Simulation summary

bare W(110), ordered monolayer of the phosphonic acid C11H25O3P (R-PO(OH)2 → RPO3H* + ½ H2, R = undecyl) / r2SCAN+rVV10 on rev-vdW-DF2 geometries (remark: not checked against measurements; a small difference, which magnifies errors) / reaction energy per additional molecule as coverage goes from 3.54 to 4.04 nm⁻² (negative if favourable) -4.3 eV / reaction energy per additional molecule as coverage goes from 4.04 to 4.72 nm⁻² (negative if favourable) -4.9 eV
a-SiO2 with an OH site density of 4.1 sites/nm², inhibitor layer of 2,2,6,6-tetramethyl-3,5-heptanedione (enol) (bound by Hthd + OH* → C11H19O2* + H2O), 1.45 nm² surface unit cell / r2SCAN+rVV10 (remark: this method missed its lab check on layers' densities and losses; one patch of a glass that a learned potential made; the slab has a lower form) / stepwise reaction energy per added molecule for a coverage increase from 0 to 0.7 molecules/nm² -0.27 eV
pristine Ru(0001), inhibitor layer of (dimethylamino)dimethyl(3,3,3-trifluoropropyl)silane (bound by SiMe2(C2H4CF3)(NMe2) → SiC7H15NF3* + ½ H2), 1.57 nm² surface unit cell / optB88-vdW//r2SCAN+rVV10 (remark: r2SCAN+rVV10 missed its lab check on layers' densities and losses) / stepwise reaction energy per added molecule for a coverage increase from 0 to 0.6 molecules/nm² -1.37 eV / stepwise reaction energy per added molecule for a coverage increase from 0.6 to 1.3 molecules/nm² -1.15 eV / stepwise reaction energy per added molecule for a coverage increase from 1.3 to 1.9 molecules/nm² -1.00 eV / stepwise reaction energy per added molecule for a coverage increase from 1.9 to 2.5 molecules/nm² -0.09 eV
pristine Cu(100), inhibitor layer of (dimethylamino)trimethylsilane (bound by SiMe3(NMe2) → SiC5H14N* + ½ H2), 1.01 nm² surface unit cell / optB88-vdW//r2SCAN+rVV10 (remark: r2SCAN+rVV10 missed its lab check on layers' densities and losses; its electronic state is in doubt; the full layer is unfavourable at 200 °C and 100 Pa) / stepwise reaction energy per added molecule for a coverage increase from 2 to 3 molecules/nm² 1.08 eV